Calculations on Ca4 Pt3 [#123] (wavelength: 633, thickness: 10) with PBEsol, for the best-conducting or the mean polarisation yield a lowest plasmon energy for the most conductive or the average polarisation of 10.06 eV.